HSE06 hybrid DFT run on triclinic Y4Mg6SiGe3 (#1) finished: DOS near EF (about ±0.4 eV) = 0.405 states/eV per atom